Simulation summary

At the r2SCAN level, Mg₅Rh₂Ir in I4/mmm shows an average Bader charge of Mg of 1.52 e, an average Bader charge of Rh of -2.30 e and an average Bader charge of Ir of -2.99 e.
According to r2SCAN, AgMn(SeO₄)₂ in C2/m has an energy above hull (E_hull) of 67 meV/atom, an E_coh of 3.72 eV atom⁻¹ and a density of 4.62 g/cm³.
According to r2SCAN, L21 Co₂TaGa has a L* of 77, a CIELAB a* (+ red, − green) of -4, a color parameter b* of 0.00 and a CIELAB chroma C* of 4.
According to r2SCAN, BaIn6Ga2 in P4/mmm has a wavelength at the reflectance minimum of 450 nm and a dip reflectance of 73 %.
According to r2SCAN, Y₆SbS₅ in C2/m has a wavelength at the reflectance minimum of 490 nm and a dip reflectance of 13 %.
According to r2SCAN, Cu₆GeMoS₈ in P6₃mc has a ΔHf of -0.49 eV atom⁻¹.
At the HSE06 level, K₄Fe₃F₁₂ in C2/m shows a computed direct gap Eg^dir of 4.29 eV.
At the r²SCAN+rVV10 level, SrNiSb in P6̄m2 shows a volume per atom of 24.9 A^3/atom.
According to r2SCAN, ordered Hf₀.₇₅Zr₀.₂₅ in Imm2 has a mean atoms-in-molecules (AIM) basin volume for Hf of 23.5 Å^3 and a mean atoms-in-molecules (AIM) basin volume for Zr of 19.9 Å^3.
At the r2SCAN level, VCoRu₂ in P4/mmm shows a largest on-site spin moment (sphere-integrated) of 1.34 μB.
At the r²SCAN+rVV10 shifted to the HSE06 gap level, C₄H₁₀N₈O₆Sr in P1̄ shows a 589 nm refractive index along an indicatrix axis inclined at 30° to a of 1.50, a refractive index (589 nm, 49° from c) of 1.79 and a refractive index (589 nm, 45° from c) of 2.16.
According to r²SCAN+rVV10, KSmS₂ in R3̄m has a compression modulus of 47 GPa.
At the r2SCAN level, NaIn(PO₄)F in C2/c shows a Vzz at the Na nucleus of 1.87 ×10²¹ V/m², a Na quadrupolar asymmetry parameter ηQ of 0.71, a Na NQCC (absolute value) of 4.70 MHz, a max. NQR freq. (Na) of 2.54 MHz, a Vzz at the In nucleus of 7.81 ×10²¹ V/m² and an In quadrupolar asymmetry parameter ηQ of 0.36.
At the r²SCAN+rVV10 shifted to the HSE06 gap level, ordered RaTe₀.₅S₀.₅ in R3̄m shows a refractive index extrapolated to infinite wavelength of 2.21, an electronic dielectric constant of 4.89, a real part of the complex refractive index at 589 nm of 2.36, a birefringence Δn at long wavelengths of 0.015, a double refraction for 589 nm light of 0.010 and a V-number of 9.2.
At the r2SCAN level, CeAgPa₂O₈ in F222 shows a computed direct gap Eg^dir of 0.83 eV and a computed fundamental gap including spin–orbit effects of 0.62 eV.
According to r²SCAN+rVV10, N3SO2F in Cc has an effective mass of electrons at an angle of 5° to the crystallographic a axis of 5.7 m0, an electron effective mass along the b axis of 12 m0 and an electron m* at 5° relative to the a–b plane normal of 25 m0.
At the r2SCAN level, Hf2RuIr in Cmcm shows a compression modulus of 208 GPa.
According to r²SCAN+rVV10, Ca₃BiP in P2₁/m has a volume per atom of 31.6 A^3/atom.
According to r²SCAN+rVV10 shifted to the HSE06 gap, C₁₉H₂₅NO₈ in P1 has a refractive index (589 nm, 48° from c) of 1.54, a 589 nm refractive index along an indicatrix axis inclined at 35° to a of 1.72 and an index of refraction at 589 nm along a principal axis tilted 25° from b of 1.73.
According to r²SCAN+rVV10, In₃Se₄ in C2/m has a spectral reflectance R(λ) at 450 nm of 32 %, a spectral reflectance R(λ) at 550 nm of 34 %, a spectral reflectance R(λ) at 633 nm of 30 % and a spectral reflectance R(λ) at 650 nm of 29 %.
At the r2SCAN level, Al₂SnS₄ in Cccm shows a conduction-band effective mass of 0.72 m0.
At the r2SCAN level, Sr₂Pt₃AlSi₄ in P4̄m2 shows a mean atoms-in-molecules (AIM) basin volume for Sr of 16.8 Å^3, a mean atoms-in-molecules (AIM) basin volume for Pt of 25.6 Å^3, a mean atoms-in-molecules (AIM) basin volume for Al of 8.4 Å^3 and a mean atoms-in-molecules (AIM) basin volume for Si of 16.5 Å^3.
At the r2SCAN level, Pd₅Au₆Bi in Immm shows an imaginary part of the dielectric constant due to interband transitions at 3 eV of 10 and an imaginary part of the dielectric constant due to interband transitions at 5 eV of 6.1.
At the r²SCAN+rVV10 level, K2CdZr(C2O4)4·8H2O in I-4 shows a ΔHf of -1.39 eV atom⁻¹.